F-passivated 2×1 Si(100) surface with each dimer atom capped by a single F, one impact of a neutral 35 eV Ar atom, incident along the normal, on a line that passes 1.31 Å from Si 2.5 Å below the top and 0.63 Å from Si 3.9 Å below the top, slab at 0 K, at the moment of the greatest force on the projectile / r2SCAN+rVV10 on r2SCAN geometries (remark: not checked against measurements; one trajectory, not a mean) / potential energy change ΔE_pot from the resting slab and far-off projectile 18.11 eV